Task: estimate the PBEsol on HSE06 geometries result for the nitrogen-titanium pair (N_O–Ti_Hf) in orthorhombic HfO2 (hafnium oxide) (space group Pca21, orthorhombic) (charge 0, spin 1/2, on the O site with 3 Hf at a mean 2.10 Å, about C1 symmetry, nucleus: Hf with 6 O at 2.03 to 2.24 Å and 1 N at 2.26 Å, 2.26 Å from the atom with the most spin) (remark: this charge is never the stable one; the electron may be partly the host's own).
Answer: spin density integrated over the atom's Voronoi cell -0.004 electrons

Q: What does r2SCAN on HSE06 geometries give for Be on Si's site next to P on Si's site in 4H-SiC (space group P63mc) (4H polytype, charge 0, spin 1/2, on the hexagonal site of Si and the quasi-cubic site of Si, about C1 symmetry, nucleus: C with 4 Si at 1.89 to 1.90 Å, 2.96 Å from the atom with the most spin)?
A: The spin density integrated over the atom's Voronoi cell is 0.063 electrons.